Calculated properties

[r2SCAN] AlGaMgS₄ (No. 82): piezoelectric stress coefficient e33 maximized over crystal orientation = 0.25 C m⁻², maximum longitudinal piezoelectric strain constant = 3.9 pC/N, max. piezo charge constant d (shear mode) = 10.2 pC/N, abs(dh) = 0.0 pC/N, maximum longitudinal piezoelectric voltage coefficient = 59.0 mV m/N, max. thickness-mode k² = 1.1 %
[r2SCAN+rVV10 and r2SCAN] BeTe₂Zn (No. 122): piezoelectric stress coefficient e33 maximized over crystal orientation = 0.12 C m⁻², maximum longitudinal piezoelectric strain constant = 1.5 pC/N, max. piezo charge constant d (shear mode) = 3.0 pC/N, abs(dh) = 0.0 pC/N, maximum longitudinal piezoelectric voltage coefficient = 17.6 mV m/N, max. thickness-mode k² = 0.2 %